Simulation summary

compound; space group; theory; result
NbRuRhGa; I-4m2; r²SCAN; "nearest-neighbour Nb–Rh distance 2.69 angstrom; nearest-neighbour Nb–Ru distance 2.69 angstrom; nearest-neighbour Ru–Ga distance 2.69 angstrom"
Y2Pd4SnGe3; P-4m2; r²SCAN; "nearest-neighbour Pd–Ge distance 2.42 angstrom; nearest-neighbour Pd–Sn distance 2.64 angstrom; nearest-neighbour Y–Ge distance 3.17 angstrom"
BaMn2Se3; Cmcm; r2SCAN+rVV10; "nearest-neighbour Mn–Se distance 2.46 angstrom; nearest-neighbour Ba–Se distance 3.29 angstrom"
AgCdCl6; P-1; r2SCAN+rVV10; "closest Cl–Cl contact distance 1.99 angstrom; nearest-neighbour Ag–Cl distance 2.46 angstrom; nearest-neighbour Cd–Cl distance 2.59 angstrom"